First-principles data

CeYPdSe3 in Cmcm, No. 63 by hybrid DFT (HSE06) -> calculated least direct gap 1.14 eV